## clausthalite (lead(II) selenide), P$_{\mathrm{Pb}}$ center, 1 in 16
DFT-HSE06 results
energy of substitution: 2.60 eV

## BaCu$_2$InS$_4$ (I$\bar{4}$2m), Ga$_{\mathrm{In}}$ center, 1 in 4
BEEF-vdW results
remark: doubtful: it includes the strain energy of another functional's geometry
energy of substitution: -0.40 eV

## gamma-indium(II) selenide, Be$_{\mathrm{In}}$ center (site 1 of 2), 1 in 14
r2SCAN+D3(BJ) results
remark: doubtful: it includes the strain energy of another functional's geometry
energy of substitution: 0.76 eV

## A15 Mo$_3$Ir, Zn$_{\mathrm{Mo}}$ center, 1 in 24
DFT-HSE06 results
remark: doubtful: the cells may differ in a second way, such as a distortion that only some of them made, so their differences needn't come from the stated change
energy of substitution: -0.13 eV

## Zr$_3$InN$_2$ (P6$_3$/mmc), P$_{\mathrm{N}}$ center, 1 in 12
DFT-PBEsol results
energy of substitution: 2.19 eV

## Ta$_3$W$_2$ (I4/mmm), Nb$_{\mathrm{W}}$ center, 1 in 10
r2SCAN+SOC results
remark: doubtful: it includes the strain energy of another functional's geometry
energy of substitution: 0.27 eV

## Mg$_3$Y$_2$Cu (R$\bar{3}$m), Ca$_{\mathrm{Y}}$ center, 1 in 8
SG4 results
energy of substitution: 0.09 eV

## moncheite (platinum ditelluride), Sc$_{\mathrm{Pt}}$ center, 1 in 9
PET-OMat-S (machine-learned potential) results
energy of substitution: -0.43 eV

## Pb$_4$SnSe$_2$Te$_3$ (Fmm2), Sb$_{\mathrm{Pb}}$ center (site 3 of 4), 1 in 12
DFT-PBEsol results
remark: doubtful
energy of substitution: 1.28 eV

## behoite (BeH$_2$O$_2$), P$_{\mathrm{O}}$ center (site 2 of 2), 1 in 16
MACE-MPA-0 (machine-learned potential) results
energy of substitution: 6.32 eV

## In$_2$Al$_2$N$_3$P (Pm), As$_{\mathrm{N}}$ center (site 1 of 3), 1 in 12
DFT-HSE06 results
remark: doubtful: it includes the strain energy of another functional's geometry
energy of substitution: -0.20 eV

## Fr$_2$AlSb$_2$ (C2/c), Pb$_{\mathrm{Al}}$ center, 1 in 6
DFT-PBEsol results
energy of substitution: 0.39 eV